{"formula": "Fe5Co4Si3", "sg": "Imm2", "xc": "HSE06", "density of states within about 0.4 eV of the Fermi level [states/eV per atom]": 0.163, "spin polarisation near the Fermi level [%]": 43.42, "largest spin moment on one atom [μB]": 3.241}
{"formula": "Ta₄ReSe₁₀", "sg": "Cm", "xc": "BEEF-vdW", "density of states within about 0.4 eV of the Fermi level [states/eV per atom]": 0.452}
{"formula": "MoC", "sg": "P6₃/mmc", "case": "at the lattice parameters of MoN", "xc": "HSE12s+SOC", "density of states within about 0.4 eV of the Fermi level [states/eV per atom]": 0.255}
{"formula": "Au8AgSn2", "sg": "C2/m", "xc": "PBEsol", "density of states within about 0.4 eV of the Fermi level [states/eV per atom]": 0.291}
{"formula": "TaSn₃Se₆Te₂", "sg": "P6̄m2", "xc": "rev-vdW-DF2", "density of states within about 0.4 eV of the Fermi level [states/eV per atom]": 0.521}
{"formula": "HT-TiPtGe", "sg": "Pnma", "xc": "rVV10", "remark": "doubtful: the average over energy may be far from the value at the Fermi level itself, and can even change the other way", "density of states within about 0.4 eV of the Fermi level [states/eV per atom]": 0.486}
{"formula": "Nb2WIrO8", "sg": "Imm2", "xc": "LAK", "density of states within about 0.4 eV of the Fermi level [states/eV per atom]": 0.394}
{"formula": "La₃GeS₂", "sg": "C2/m", "case": "C2/m site ordering", "xc": "mTASK", "density of states within about 0.4 eV of the Fermi level [states/eV per atom]": 0.287}